{"compound": "RbAt", "space_group": "Fm-3m", "method": "r2SCAN+rVV10", "electron effective mass for density of states calculations [m0]": 0.28, "effective density of states in the conduction band at 300 K [per cm³]": 3.8e+18, "energy difference between the first and second conduction bands [eV]": 2.64, "effective hole mass [m0]": 2.2, "hole DOS mass mdh [m0]": 4.0, "Nv at 300 K [per cm³]": 2e+20}
{"compound": "ScZrPdAu", "space_group": "F-43m", "method": "r²SCAN", "interband contribution to ε2 at 3 eV": 6.5, "interband contribution to ε2 at 5 eV": 10}
{"compound": "Y4GeS3", "space_group": "I4/mmm", "method": "r²SCAN", "average interband ε₂ between 800 and 2500 nm": 5.5}
{"compound": "potassium cobalt selenide (K6CoSe4)", "space_group": "P6_3mc", "method": "r2SCAN+rVV10", "hydrostatic pressure coefficient of the energy gap [meV/GPa]": 42.0, "theoretical dE_g/d ln V [eV]": -0.96, "theoretical derivative of the smallest direct gap with respect to ln V [eV]": -1.00, "d ln M/d ln V": 0.03, "bulk modulus (K) [GPa]": 22.8}
{"compound": "magnesium zinc selenide (MgZn3Se4)", "space_group": "I-42m", "method": "r2SCAN shifted to the HSE06 gap", "static refractive index n(0)": 2.36, "high-frequency dielectric constant ε∞": 5.57, "real refractive index (589 nm)": 2.50, "long-wavelength Δn": 0.000, "birefringence value (Δn) at λ = 589 nm": 0.000, "direct optical absorption onset E_onset at 1 μm⁻¹ [eV]": 2.71}
{"compound": "intermetallic TiVIrAl", "space_group": "F-43m", "method": "r²SCAN", "Ti spin moment magnitude (with SOC) [μB]": 0.18, "V spin moment magnitude (with SOC) [μB]": 2.28, "total spin magnetic moment with spin-orbit coupling [μB per formula unit]": 3.00}
{"compound": "nickel zirconium fluoride (NiZrF6)", "space_group": "Fm-3m", "method": "r2SCAN+U", "mean Bader atomic volume of nickel [Å3]": 8.7, "mean Bader atomic volume of zirconium [Å3]": 9.9, "mean Bader atomic volume of fluorine [Å3]": 16.1}
{"compound": "tantalum chromium gallium carbide (TaCrGaC)", "space_group": "P-3m1", "method": "r²SCAN", "maximum local spin magnetic moment μ_spin within a sphere [μB]": 2.10}
{"compound": "yttrium hafnium tin nitride (Y2Hf2Sn2N)", "space_group": "I4/mmm", "method": "r²SCAN", "intensity reflection coefficient at 450 nm [%]": 45, "intensity reflection coefficient at 550 nm [%]": 50, "intensity reflection coefficient at 633 nm [%]": 49, "intensity reflection coefficient at 650 nm [%]": 49}
{"compound": "intermetallic Y3ScFe8", "space_group": "R3m", "method": "r²SCAN", "site-projected magnetic moment of Sc [μB]": -0.78}
{"compound": "BaInO3", "space_group": "Pm-3m", "method": "r²SCAN", "total magnetic moment per atom [μ_B/atom]": 0.20}
{"compound": "zinc indium sulfide (ZnIn2S4)", "space_group": "P2/m", "method": "r2SCAN+rVV10", "mean Bader atomic volume of zinc [Å3]": 13.4, "mean Bader atomic volume of indium [Å3]": 16.7, "mean Bader atomic volume of sulfur [Å3]": 28.3}
{"compound": "KHC5O4S2", "space_group": "P2_1/c", "method": "r2SCAN+rVV10", "theoretical VBM–CBM gap [eV]": 0.99}
{"compound": "Nb14WPd", "space_group": "Cmmm", "method": "r²SCAN", "formation energy per atom [eV atom⁻¹]": -0.04}
{"compound": "intermetallic LaPtGa5", "space_group": "P4/mmm", "method": "r²SCAN", "nearest-neighbour Pt–Ga distance [Å]": 2.60, "first-neighbor distance r(Ga–Ga) [Å]": 2.71, "nearest-neighbour La–Ga distance [Å]": 3.10}
{"compound": "barium yttrium copper sulfide (BaYCuS3)", "space_group": "P2_1/m", "method": "r²SCAN", "mean atomic volume [Å³/atom]": 24.3}